crystal; space group; system; functional; volume [Å³/atom]
ordered Hf0.4Ti0.6N; Immm, #71; +1.6% biaxial strain in the (001) plane; DFT-PBEsol; 10.4